Calculated properties

Ta2O5 in Pmmn (+3% uniaxial strain along [001]) was studied in PET-OMAD-S (machine-learned potential) (remark: doubtful), where its elastic strain energy equals 11.41 meV/atom and its uniaxial tensile stress (negative in compression) equals 7.636 GPa.